Computed values

Formula, System, Method, Remark, "m*_opt ∥ c (undoped host, rigid bands, same n) [m_0]", "m*_opt ⊥ c (undoped host, rigid bands, same n) [m_0]"
Zn2SnO4 (P4122) doped with 3.1×10^21 cm^-3 Mo on Zn sites (12.5% substitution), "periodic array of neutral dopants, site beside 6 O, at the undoped r2SCAN lattice, no spin-orbit coupling", HSE06 on r2SCAN geometries, this method missed its lab check, 0.556, 0.573
"InN:Ge (P6_3mc, N_Ge = 8.9×10²⁰ cm⁻³, substitutional on 2.78% of the In sublattice)", "periodic array of neutral dopants, at the undoped r2SCAN lattice, no spin-orbit coupling", LAK on r2SCAN geometries, the same calculation in HSE06 missed its lab check, 0.391, 0.425
InAlP2 (P-4m2) with 6.25% of the P sites occupied by S (1.4×10²¹ cm⁻³), "ordered alloy, periodic array of neutral dopants, at the undoped r2SCAN lattice, no spin-orbit coupling", r²SCAN, the same calculation in HSE06 missed its lab check, 0.370, 0.497
"Ta-substituted anatase TiO2 (I41/amd) ([Ta] = 4.6×10²⁰ cm⁻³, 1.56% of Ti sites)", "periodic array of neutral dopants, at the undoped r2SCAN lattice, no spin-orbit coupling", r²SCAN, the same calculation in HSE06 missed its lab check, 5.09, 0.541